Simulation summary

ordered Hf0.5Zr0.5O2 (#7), N_{O}-N_{O} pair, polar orthorhombic phase, Hf and Zr in alternate (001) planes, charge +1, spin 1/2, on the O site with 1 Hf and 2 Zr at a mean 2.11 Å and the O site with 1 Hf and 2 Zr at a mean 2.11 Å, about C1 symmetry, nucleus: Zr with 5 O at 2.05 to 2.22 Å and 2 N at 2.06 to 2.20 Å, 2.06 Å from the atom with the most spin
functional: r2SCAN on HSE06 geometries
quadrupole coupling eQVzz/h of ⁹¹Zr: 53.4 MHz
net spin on the atom (in its Voronoi cell): -0.002 electrons

monoclinic ZrO2 (#14), Ta_{Zr}-N_{O} pair, charge -1, spin 1/2, on the O site with 4 Zr at a mean 2.21 Å, about C1 symmetry, nucleus: Zr with 7 O at 2.05 to 2.29 Å, 3.48 Å from the atom with the most spin
functional: PBEsol on HSE06 geometries
remark: not checked against measurements
quadrupole coupling eQVzz/h of ⁹¹Zr: -20.1 MHz